Computed values

When the K_Ga defect in wurtzite GaN in No. 186 (total magnetic moment 2 μB for q = 0 and 1 μB for q = -1) is calculated with HISS (remark: the spin is unsure; such values missed their lab check), the Eem for electron capture at q = 0 (vertical, if radiative) is 1.70 eV, the E_abs for electron photoemission to the conduction band from q = -1 (vertical) is 3.20 eV, the vertical emission energy for radiative capture of a hole by the defect in charge state -1 is 0.85 eV and the vertical excitation energy from the VBM to the defect level, initial charge state 0 is 2.36 eV.
We ran DD-r2SCAN on the Li_Zr defect in monoclinic ZrO2 (total magnetic moment 1 μB for q = 0 and 0 μB for q = -1) (remark: the host also self-traps holes; such values missed their lab check) and found that its vertical emission energy for radiative capture of a hole by the defect in charge state -1 is 0.44 eV and its vertical excitation energy from the VBM to the defect level, initial charge state 0 is 3.56 eV.
When the V_Hf defect in m-HfO2 (net spin moment: 1 μB for charge -1, 0 μB for charge -2, metastable defect configuration for charge -1) is calculated with DD-r2SCAN (remark: one charge is never the lowest (negative U); such values missed their lab check), the Eem for electron capture at q = -1 (vertical, if radiative) is 2.46 eV and the E_abs for electron photoemission to the conduction band from q = -2 (vertical) is 5.75 eV.
When the Li_Ga defect in β-Ga2O3 (6-fold O-coordinated Ga site, mean distance 2.00 Å, total magnetic moment 1 μB for q = -1 and 0 μB for q = -2, metastable configuration for q = -1) is calculated with HSE06 (remark: such energies were too low in their lab check), the Eem for electron capture at q = -1 (vertical, if radiative) is 1.60 eV and the E_abs for electron photoemission to the conduction band from q = -2 (vertical) is 3.67 eV.